Calculated properties

Calculations on orthorhombic AgAu₃ (space group Cmmm, orthorhombic) with HSE12s yield a volume of 18 Å^3/atom.

With HSE06, we obtain for hexagonal CSi (space group P-6m2, hexagonal) (uniaxial [0001] strain of -3%) a calculated lowest direct bandgap of 2.737 eV. In experiments on unstrained CSi (cubic, F-43m), the smallest direct gap is 6.0 eV (300 K).

Calculations on Mn2PtGe (space group P4/mmm) with AM05 yield an E_f of -0.2 eV per atom.

Calculations on tetragonal Br₂ClIK₄ (space group I-4, tetragonal) (+2.25% biaxial (001) strain at constant perpendicular cell length) with PBEsol yield a mean nearest-neighbour distance of 3.154 angstrom, a shortest Br nearest-neighbour distance of 3.200 angstrom and a maximum first-shell bond length around bromine of 3.236 angstrom.

With PET-MAD-S 1.6 (machine-learned potential), we obtain for hexagonal InMgN₂V₄ (space group P-6m2, hexagonal) a C44 of 65.28 GPa, a Poisson's ratio (Voigt–Reuss–Hill average) of 0.281, a polycrystalline longitudinal sound velocity of 5.888 km s⁻¹, a polycrystalline transverse sound velocity of 3.250 km s⁻¹ and a Debye temperature (elastic) of 458.0 K.

With PBEsol+DMFT, we obtain for cubic V (space group Pm-3n, cubic) a largest persistent d-electron local moment in the paramagnet of 0.332 μ_B, a largest instantaneous d-shell magnetic moment of 1.952 μ_B and a m*/m_band of 1.338.

With SevenNet-l3i5 (machine-learned potential), we obtain for orthorhombic MgZr₃ (space group Pmmn, orthorhombic) a G_Hill of 25.52 GPa, a Young's modulus E in the Hill approximation of 69.29 GPa, a Poisson's ratio (Voigt–Reuss–Hill average) of 0.357, a polycrystalline longitudinal sound velocity of 4.583 km s⁻¹, a polycrystalline transverse sound velocity of 2.159 km s⁻¹ and a Debye temperature (elastic) of 255.9 K.

Calculations on LiYTe2 (space group P3m1) with PBEsol yield an a-axis length of 4.334 angstrom, a unit-cell parameter c of 7.445 angstrom, a mass per unit volume of 4.814 g/cm^3 and a mean nearest-neighbour distance of 2.803 angstrom.